First-principles data

According to LDA, a freestanding sheet of Bi2AsSb3Se4Te5 has an alloy formation energy referenced to the corresponding Bi3Sb3Se4Te5 and As3Sb3Se4Te5 sheets of 8.486 meV/atom.